Calculations on the (101) surface of Eu3Bi2S4F4 (space group I4/mmm) (ending in F over Eu and S) with r²SCAN+rVV10 yield a perpendicular relaxation of the outermost fluorine atoms away from the slab's central plane of -0.01 Å.
Calculations on a random alloy of AgAlTe0.75S1.25 (space group I-42d) with r²SCAN+rVV10 yield an enthalpy of formation of -0.67 eV atom⁻¹.
Calculations on a H_i-V_O pair in beta-Ga2O3 with HSE06 (remark: the atom fills the vacancy) yield a binding energy of the complex for Fermi energy at the conduction band edge (positive if bound) of 0.47 eV and a binding energy of the complex for neutral defects (positive if bound) of 0.47 eV.
With r²SCAN, we obtain for the olivine Mn2GeS4 (110) surface (a half layer of Mn termination above 2 S, GeS2, Mn, a half layer of Mn and Mn) a perpendicular relaxation of the outermost manganese atoms away from the slab's central plane of -0.47 Å.
Calculations on the (111) surface of Ni4TiGeO8 (space group F-43m) (ending in half a plane of Ni over 4 O and Ti, from the bulk band edges) with HSE06 yield an EA of 1.40 eV.
With r²SCAN, we obtain for a single scandium impurity atom in cubic Ti7VN8 (titanium vanadium nitride) (space group Fm-3m, cubic) (remark: it replaces Ti) a solution enthalpy at the solid solubility limit of 0.10 eV and a relaxation volume ΔV_rel of 2.8 Å³ per solute atom.
Calculations on a S_C-N_C pair in 4H-SiC with r²SCAN yield a (+3/+2) CTL above the VBM of 1.51 eV, a (+2/+1) CTL above the VBM of 1.69 eV and a (+1/0) CTL above the VBM of 2.56 eV.
Calculations on the tetragonal MgBeSi2P4 (110) surface (space group I-4, tetragonal) (P termination above BeSi, from the bulk band edges) with r²SCAN yield an E_vac − E_VBM of 6.06 eV.
Calculations on the point defect Li_Sr in orthorhombic SrTeO4 (space group Pbcn, orthorhombic) (at the defect's most favorable μ limit) with r²SCAN with HSE06 band edges yield a formation energy for EF in the middle of the band gap of 2.05 eV.
Calculations on the point defect Al_Mg in rhombohedral Bi2MgSe4 (bismuth magnesium selenide) (space group R-3m, rhombohedral) (at the defect's most favorable μ limit) with r²SCAN+rVV10 with HSE06 band edges yield a charge-state +1 formation energy (EF at the VB maximum) of -0.13 eV and a charge-state 0 formation energy (EF at the VB maximum) of 1.07 eV.
Calculations on a (001)-oriented surface of triclinic Ba3SrMo4O16 (barium strontium molybdenum oxide) (space group P1, triclinic) (Ba termination above O and O, from the bulk band edges) with r²SCAN yield an E_vac − E_VBM of 5.80 eV.
With r²SCAN, we obtain for a single tellurium impurity atom in anti-CdI2-type Ag2F (remark: it replaces Ag; with a chemical potential of -0.2 eV for the replaced atom) a solution energy referenced to the solute's elemental chemical potential of 0.06 eV.
With r²SCAN, we obtain for a (101)-oriented surface of tetragonal Fe5Al2Si (iron aluminum silicide) (space group I4/mmm, tetragonal) (a half layer of Fe termination above Fe and Al) a surface energy γ of 2.17 J/m².
With r²SCAN+rVV10, we obtain for the point defect V_As^× in cubic GeAs4Se8 (space group F-43m, cubic) (As-rich limit) an unrelaxed defect formation energy of 2.71 eV.
Calculations on a configurationally random alloy of PbxCd1−xS (x = 0.867) (space group Fm-3m, cubic) with r²SCAN+rVV10 yield an enthalpy of formation of -0.67 eV atom⁻¹.
With r²SCAN, we obtain for a Si_Ga-Si_As pair in zincblende GaAs a binding energy of the complex for (Si_As-Si_Ga)^× formed from Si_As′ + Si_Ga^• (positive if bound) of 0.58 eV.